Simulation summary

* In-Ga-Zn oxide (amorphous, 2:1:1 metal atomic ratio), O atom (bonded to 3 In; to 4 In without the defect; 3.82 Å from the defect) at interstitial H (charge +1; as a hydroxyl; nearest metals Zn at 2.6 Å, In at 2.7 Å, In at 3.0 Å, In at 3.0 Å and In at 3.0 Å): LAK on r²SCAN geometries (remark: such values missed their lab check; a learned potential made the glass; includes a lasting rearrangement of the glass) C_Q(¹⁷O) 3.90 MHz
* a-InZnO (In:Zn = 2:1), O atom (bonded to 2 In and 1 Zn at 2.02 to 2.29 Å), defect-free, quenched sample 8: HSE06 on r²SCAN geometries (remark: such values missed their lab check; a learned potential made the glass) C_Q(¹⁷O) 4.92 MHz
* Ga2O3 in the amorphous phase, O atom (bonded to 3 Ga; 3.05 Å from the defect) at interstitial H (charge -1; as a hydroxyl; nearest metals Ga at 2.4 Å, Ga at 2.4 Å, Ga at 2.9 Å, Ga at 3.3 Å and Ga at 3.4 Å): HSE06 on r²SCAN geometries (remark: such values missed their lab check; a learned potential made the glass; metals trap two of the electrons; includes a lasting rearrangement of the glass) C_Q(¹⁷O) 5.82 MHz
* amorphous In-Zn oxide (In:Zn = 1:5), O atom (neighbours Zn at 1.90 Å (which has 3 O), Zn at 1.98 Å (4 O), Zn at 2.02 Å (4 O), In at 2.44 Å (6 O); 2.45 Å from the defect) at an O vacancy (charge +2; the missing O was bonded to 4 Zn; nearest metals Zn at 2.0 Å, Zn at 2.1 Å, Zn at 2.3 Å, Zn at 2.5 Å and Zn at 3.3 Å): LAK on r²SCAN geometries (remark: such values missed their lab check; a learned potential made the glass; includes a lasting rearrangement of the glass) C_Q(¹⁷O) -1.65 MHz, asymmetry parameter η of the electric field gradient tensor 0.62